Relaxed structures from a DFT study of C on Ge's site next to Sb on Ge's site in Ge (Fd-3m); at the measured lattice

They can include metastable forms, forms that only their symmetry keeps from distorting, and reference structures, such as a clean host or a free molecule. Many lattices were held, and may come from another functional. Learned potentials proposed many of the starting structures, and made any amorphous part.

A supercell with the defect (1 C, 62 Ge and 1 Sb atoms, charge +1), relaxed in r2SCAN:
64
Lattice="-11.3141 0.0001 0 -0.0001 11.3155 0 0 0 -11.3156" pbc="T T T"
Ge -10.762 0.552 -10.815
Sb -1.941 9.375 -10.788
Ge -4.971 0.739 -10.628
Ge -7.811 3.504 -10.608
Ge -2.121 3.54 -10.609
Ge -10.576 6.344 -10.629
Ge -4.96 6.356 -10.585
Ge -7.775 9.195 -10.609
Ge -0.713 2.067 -9.271
Ge -9.248 10.603 -9.271
Ge -6.375 2.128 -9.195
Ge -9.187 4.94 -9.195
Ge -3.537 4.938 -9.193
Ge -6.378 7.778 -9.193
Ge -0.611 7.733 -9.147
Ge -3.582 10.704 -9.147
Ge -7.811 0.704 -7.817
Ge -2.102 0.739 -7.758
Ge -10.61 3.504 -7.817
Ge -4.957 3.531 -7.773
Ge -7.784 6.358 -7.773
Ge -2.146 6.355 -7.77
Ge -10.576 9.213 -7.758
Ge -4.96 9.17 -7.77
Ge -9.182 2.132 -6.384
Ge -3.535 2.129 -6.354
Ge -0.697 4.937 -6.352
Ge -6.359 4.956 -6.37
Ge -9.186 7.78 -6.354
Ge -3.537 7.778 -6.352
Ge -6.378 10.619 -6.352
Ge -0.7 10.616 -6.359
Ge -10.591 0.724 -4.962
Ge -7.771 3.544 -4.959
Ge -2.121 9.195 -4.955
Ge -4.914 0.705 -4.919
Ge -2.123 3.505 -4.919
Ge -10.61 6.402 -4.919
Ge -4.957 6.359 -4.945
Ge -7.81 9.192 -4.919
Ge -6.345 2.133 -3.547
Ge -0.682 2.086 -3.501
Ge -3.535 4.941 -3.542
Ge -9.182 4.97 -3.546
Ge -6.374 7.78 -3.542
Ge -0.712 7.857 -3.481
Ge -9.229 10.633 -3.501
Ge -3.459 10.604 -3.481
Ge -2.102 6.344 -2.153
Ge -4.971 9.214 -2.153
Ge -7.768 0.724 -2.139
Ge -10.591 3.547 -2.139
Ge -4.913 3.504 -2.119
Ge -7.811 6.402 -2.119
Ge -1.915 0.553 -1.967
Ge -10.762 9.4 -1.967
Ge -3.581 7.734 -0.802
C -0.62 10.696 -0.795
Ge -9.229 2.086 -0.732
Ge -3.458 2.067 -0.702
Ge -6.378 4.937 -0.718
Ge -0.7 4.944 -0.715
Ge -9.248 7.857 -0.702
Ge -6.371 10.616 -0.715

A supercell with the defect (1 C, 62 Ge and 1 Sb atoms, charge +1), relaxed in HSE06:
64
Lattice="-11.3141 0.0001 0 -0.0001 11.3155 0 0 0 -11.3156" pbc="T T T"
Ge -10.767 0.548 -10.82
Sb -1.936 9.38 -10.793
Ge -4.97 0.737 -10.629
Ge -7.808 3.506 -10.608
Ge -2.123 3.537 -10.607
Ge -10.578 6.345 -10.629
Ge -4.955 6.36 -10.586
Ge -7.778 9.193 -10.607
Ge -0.71 2.064 -9.272
Ge -9.25 10.606 -9.272
Ge -6.372 2.129 -9.195
Ge -9.186 4.943 -9.195
Ge -3.536 4.94 -9.194
Ge -0.613 7.738 -9.152
Ge -6.375 7.779 -9.193
Ge -3.577 10.703 -9.153
Ge -7.811 0.705 -7.817
Ge -2.102 0.737 -7.76
Ge -10.61 3.503 -7.817
Ge -4.957 3.533 -7.773
Ge -7.782 6.359 -7.773
Ge -2.144 6.36 -7.774
Ge -10.577 9.214 -7.76
Ge -4.956 9.171 -7.774
Ge -9.186 2.129 -6.381
Ge -3.535 2.129 -6.357
Ge -0.696 4.941 -6.356
Ge -6.363 4.952 -6.366
Ge -9.185 7.781 -6.357
Ge -3.536 7.779 -6.354
Ge -6.374 10.62 -6.356
Ge -0.703 10.612 -6.359
Ge -10.596 0.718 -4.959
Ge -7.776 3.539 -4.954
Ge -2.123 9.193 -4.952
Ge -4.913 0.705 -4.918
Ge -2.123 3.507 -4.921
Ge -10.609 6.402 -4.918
Ge -4.957 6.359 -4.948
Ge -7.808 9.193 -4.921
Ge -6.348 2.129 -3.543
Ge -0.685 2.086 -3.501
Ge -3.535 4.943 -3.543
Ge -9.186 4.967 -3.543
Ge -6.372 7.781 -3.543
Ge -0.71 7.858 -3.479
Ge -9.229 10.63 -3.501
Ge -3.457 10.606 -3.479
Ge -2.102 6.346 -2.151
Ge -4.969 9.214 -2.151
Ge -7.771 0.718 -2.133
Ge -10.596 3.544 -2.133
Ge -4.913 3.503 -2.12
Ge -7.811 6.402 -2.12
Ge -1.91 0.548 -1.962
Ge -10.767 9.405 -1.962
Ge -3.576 7.74 -0.801
C -0.623 10.693 -0.791
Ge -9.229 2.086 -0.729
Ge -3.457 2.064 -0.705
Ge -6.374 4.941 -0.718
Ge -0.703 4.945 -0.711
Ge -9.25 7.858 -0.705
Ge -6.37 10.612 -0.711

A supercell with the defect (1 C, 62 Ge and 1 Sb atoms, charge +1), relaxed in PBEsol:
64
Lattice="-11.3141 0.0001 0 -0.0001 11.3155 0 0 0 -11.3156" pbc="T T T"
Ge -10.768 0.546 -10.825
Sb -1.93 9.386 -10.797
Ge -4.971 0.737 -10.63
Ge -7.808 3.507 -10.606
Ge -2.123 3.537 -10.607
Ge -10.577 6.345 -10.63
Ge -4.956 6.359 -10.586
Ge -7.778 9.192 -10.607
Ge -0.71 2.061 -9.276
Ge -9.254 10.606 -9.276
Ge -6.372 2.127 -9.194
Ge -9.187 4.943 -9.194
Ge -3.537 4.939 -9.193
Ge -6.376 7.778 -9.193
Ge -0.611 7.736 -9.15
Ge -3.579 10.705 -9.15
Ge -7.814 0.704 -7.819
Ge -2.101 0.738 -7.759
Ge -10.61 3.501 -7.819
Ge -4.957 3.532 -7.773
Ge -7.783 6.358 -7.773
Ge -2.146 6.358 -7.773
Ge -10.577 9.214 -7.759
Ge -4.957 9.169 -7.773
Ge -9.186 2.129 -6.382
Ge -3.535 2.129 -6.357
Ge -0.695 4.941 -6.356
Ge -6.363 4.952 -6.366
Ge -9.186 7.78 -6.357
Ge -3.537 7.778 -6.353
Ge -6.374 10.621 -6.356
Ge -0.703 10.613 -6.358
Ge -10.596 0.718 -4.959
Ge -7.776 3.539 -4.954
Ge -2.123 9.193 -4.952
Ge -4.912 0.705 -4.917
Ge -2.125 3.508 -4.921
Ge -10.61 6.403 -4.917
Ge -4.957 6.358 -4.946
Ge -7.807 9.191 -4.921
Ge -6.347 2.129 -3.543
Ge -0.688 2.087 -3.502
Ge -3.535 4.944 -3.541
Ge -9.186 4.968 -3.543
Ge -6.371 7.78 -3.541
Ge -0.709 7.861 -3.476
Ge -9.228 10.628 -3.502
Ge -3.454 10.607 -3.477
Ge -2.1 6.346 -2.152
Ge -4.97 9.215 -2.152
Ge -7.771 0.719 -2.134
Ge -10.596 3.544 -2.134
Ge -4.911 3.501 -2.119
Ge -7.814 6.404 -2.119
Ge -1.907 0.547 -1.962
Ge -10.767 9.409 -1.962
Ge -3.577 7.739 -0.802
C -0.614 10.702 -0.801
Ge -9.228 2.087 -0.726
Ge -3.454 2.062 -0.705
Ge -6.374 4.941 -0.72
Ge -0.703 4.944 -0.712
Ge -9.253 7.862 -0.705
Ge -6.371 10.613 -0.712

A supercell with the defect (1 C, 62 Ge and 1 Sb atoms, charge +1), relaxed in RPBE:
64
Lattice="-11.3141 0.0001 0 -0.0001 11.3155 0 0 0 -11.3156" pbc="T T T"
Ge -10.767 0.548 -10.822
Sb -1.934 9.382 -10.794
Ge -4.969 0.738 -10.631
Ge -7.808 3.507 -10.607
Ge -2.123 3.537 -10.607
Ge -10.577 6.346 -10.631
Ge -4.956 6.359 -10.586
Ge -7.777 9.193 -10.607
Ge -0.707 2.062 -9.276
Ge -9.253 10.609 -9.276
Ge -6.372 2.127 -9.194
Ge -9.188 4.943 -9.194
Ge -3.538 4.938 -9.193
Ge -0.615 7.736 -9.15
Ge -6.377 7.778 -9.193
Ge -3.579 10.701 -9.15
Ge -7.813 0.703 -7.819
Ge -2.1 0.738 -7.76
Ge -10.612 3.501 -7.819
Ge -4.958 3.532 -7.773
Ge -7.783 6.358 -7.773
Ge -2.146 6.358 -7.774
Ge -10.577 9.216 -7.76
Ge -4.957 9.17 -7.773
Ge -9.186 2.128 -6.382
Ge -3.535 2.128 -6.357
Ge -0.695 4.941 -6.356
Ge -6.363 4.952 -6.366
Ge -9.187 7.78 -6.357
Ge -3.537 7.778 -6.352
Ge -6.374 10.621 -6.356
Ge -0.704 10.612 -6.358
Ge -10.596 0.718 -4.959
Ge -7.776 3.539 -4.954
Ge -2.123 9.193 -4.952
Ge -4.912 0.703 -4.917
Ge -2.124 3.509 -4.922
Ge -10.611 6.404 -4.917
Ge -4.957 6.358 -4.946
Ge -7.806 9.192 -4.922
Ge -6.348 2.128 -3.543
Ge -0.69 2.087 -3.502
Ge -3.535 4.944 -3.541
Ge -9.186 4.968 -3.543
Ge -6.371 7.78 -3.541
Ge -0.706 7.861 -3.477
Ge -9.228 10.626 -3.502
Ge -3.454 10.61 -3.477
Ge -2.099 6.347 -2.152
Ge -4.969 9.216 -2.152
Ge -7.771 0.718 -2.133
Ge -10.596 3.544 -2.133
Ge -4.911 3.502 -2.118
Ge -7.813 6.404 -2.118
Ge -1.91 0.549 -1.963
Ge -10.766 9.406 -1.963
Ge -3.577 7.738 -0.799
C -0.617 10.699 -0.798
Ge -9.228 2.087 -0.725
Ge -3.454 2.062 -0.707
Ge -6.374 4.941 -0.72
Ge -0.703 4.944 -0.711
Ge -9.253 7.861 -0.707
Ge -6.371 10.612 -0.711
